First-principles data

Q: What does HISS give for AgAuN4Te2 (space group P-1, No. 2) (+1.5% [010] uniaxial strain, lateral dimensions fixed) (remark: doubtful: a control may not isolate what it is meant to, or may not be quite as described)?
A: The calculated band gap is 0.69 eV.

Task: estimate the LDA (VWN) result for Zr2S2SeTe (space group P3m1, No. 156) (+0.5% (0001) biaxial strain).
Answer: calculated band gap 0.00 eV

Task: estimate the DFT-r2SCAN result for InB3N4 (space group Cm, No. 8).
Answer: calculated band gap 0.94 eV

Q: What does HSEsol give for Pd3Se2 (space group R32, No. 155) (at 10 GPa)?
A: The calculated band gap is 0.00 eV.

Task: estimate the DFT (LDA) result for Ca3Ga2As4 (space group C2/c).
Answer: calculated band gap 0.47 eV

Q: What does rMGGAC give for CdB2GeO6 (space group R-3, No. 148)?
A: The calculated band gap is 4.69 eV.

Task: estimate the DFT-HSE06 result for Ba2SrPd6Sn3 (space group C2/m, No. 12).
Answer: calculated band gap 0.00 eV

Q: What does vdW-DF3-opt2 give for B4PAsSb2 (space group Amm2, No. 38) (+1.5% (010) biaxial strain)?
A: The calculated band gap is 0.66 eV.

Task: estimate the DFT-HSE06 result for L12-ordered CrPt3.
Answer: calculated band gap 0.00 eV

Q: What does DFT-HSE06 give for Ba4Y3BiO10 (space group P1, No. 1)?
A: The calculated band gap is 4.38 eV.

Task: estimate the DFT (LDA) result for A15 Cr3Si (-1.2% (110) biaxial strain).
Answer: calculated band gap 0.00 eV
As measured, unstrained Cr3Si (A15, Pm-3n) has a band gap of 0 eV (metallic, no gap).

Q: What does r²SCAN+D3(BJ) give for greenockite (CdS) (uniaxially strained by +1% along [0001])?
A: The calculated band gap is 1.60 eV.
Measurements on unstrained CdS (wurtzite, P63mc) find a band gap of 2.5 eV.

Q: What does HSEsol give for CsAuS3 (space group C2/c, No. 15)?
A: The calculated band gap is 2.89 eV.

Q: What does DFT-HSE06 give for GaAlS2Se (space group Cm, No. 8) (uniaxially strained by +1.2% along [010])?
A: The calculated band gap is 2.97 eV.

Task: estimate the r²SCAN0 result for In2AlN3 (space group P-3m1) (-0.8% biaxial strain in the (0001) plane).
Answer: calculated band gap 3.41 eV

Task: estimate the DFT-HSE06 result for SrMg2Se3 (space group Immm, No. 71).
Answer: calculated band gap 2.74 eV

Q: What does DFT-PBEsol give for Mg6Ga3Si2Ge (space group C2, No. 5) (-0.8% (001) biaxial strain)?
A: The calculated band gap is 0.00 eV.

Task: estimate the LC-ωPBE result for RbNa2CuO2 (space group I4/mmm, No. 139).
Answer: calculated band gap 8.63 eV

Task: estimate the HISS result for In4GaPAs4 (space group Imm2, No. 44) (uniaxially strained by -2.4% along [010]).
Answer: calculated band gap 1.03 eV

Task: estimate the DFT-PBEsol result for SrBe2P2 (space group P-3m1).
Answer: calculated band gap 0.51 eV

Q: What does HSE06@PBE give for Rb2PtF6 (space group Fm-3m)?
A: The calculated band gap is 4.89 eV.

Q: What does DFT-PBEsol give for LaPt3 (space group Pm-3m) (on the lattice of LaSn3)?
A: The calculated band gap is 0.00 eV.

Q: What does PBE0 give for Cs3K2LiSb2 (space group R-3m, No. 166)?
A: The calculated band gap is 2.19 eV.

Q: What does DFT-r2SCAN give for Co2AlGe (space group P4/mmm, No. 123) (same cell size and shape as Co2AlSi)?
A: The calculated band gap is 0.00 eV.